DFT results

| crystal | space group | case | method | remark | result |
|---|---|---|---|---|---|
| Ba2CuO3 | Immm, orthorhombic | Hf_Cu defect, substitution level 1/5 | DFT (r2SCAN) | - | near-Fermi-level density of states (DOS, window half-width ≈ 0.4 eV) 0.100 states/eV per atom |
| Ag2SnSe3 | Fdd2, orthorhombic | (010) surface plane, 6.4 Å slab | DFT (PBEsol) | - | ⟨d_NN⟩ 2.540 Å; height difference between the highest and lowest nuclei in the film 4.786 Å; shortest interatomic contact 2.511 Å |
| CaMnSb2 | P4/nmm, tetragonal | (100) surface plane, 8.6 Å slab | DFT (r2SCAN) | not the ground state | net magnetization 0.81 Bohr magnetons per atom |
| Sc8InS4 | I4/m, tetragonal | neutral V_Sc defect (site 1 of 2), calculated in a cell of 26 atoms | r²SCAN+rVV10 | - | near-Fermi-level density of states (DOS, window half-width ≈ 0.4 eV) 0.691 states/eV per atom |
| ordered Sn1.25Ge0.25Si1.5N4 | P1, triclinic | - | DFT (PBEsol) | - | m_e* 0.34 m_0 |
| Sc2IrAl | P4/mmm, tetragonal | (110) surface plane, 7.0 Å slab | hybrid DFT (HSE06) | doubtful: the k-mesh, or the interpolation on it, may be too coarse | near-Fermi-level density of states (DOS, window half-width ≈ 0.2 eV) 0.468 states/eV per atom |
| SrAg2Al2 | P4/nmm, tetragonal | (110) surface plane, 6.6 Å slab | DFT (r2SCAN) | - | ⟨d_NN⟩ 2.724 Å; height difference between the highest and lowest nuclei in the film 4.853 Å; shortest interatomic contact 2.488 Å |
| TiTaAl2 | P4/mmm, tetragonal | Zn_Al defect, substitution level 1/16 | hybrid DFT (HSE06) | - | near-Fermi-level density of states (DOS, window half-width ≈ 0.4 eV) 0.443 states/eV per atom |
| Ag3GaBi3S8 | R-3m, rhombohedral | - | DFT (PBEsol) | - | near-Fermi-level density of states (DOS, window half-width ≈ 0.4 eV) 0.269 states/eV per atom |
| K3NiO2 | P41212 | neutral K vacancy (4-fold site), 24-atom cell | hybrid DFT (HSE06) | - | calculated energy of the lowest unoccupied state relative to the highest occupied state 0.056 eV; net spin magnetic moment per cell 5 μ_B; maximum site-projected spin moment 1.335 μ_B |
| SrLaAgS2Te | Cmcm, orthorhombic | neutral Te_S defect, relative to the pure elements, supercell of 36 atoms | hybrid DFT (HSE06) | - | formation energy E_f 0.72 eV |
| Na2Li2ZrS3O | Cm | - | DFT (PBEsol) | - | ΔH_f -1.65 eV atom⁻¹ |